| crystal | symmetry | theory | ΔH_f [eV per atom] |
|---|---|---|---|
| SrMn2Sb2 | I4/mmm | r2SCAN+rVV10 | -0.7 |
| CrCs2O3 | Cmcm | r2SCAN meta-GGA | -2.0 |